formula, symmetry, method, average DOS within approximately ±0.4 eV of the Fermi level [states/eV per atom]
PtCu3Al8, No. 21, DFT (PBE), 0.377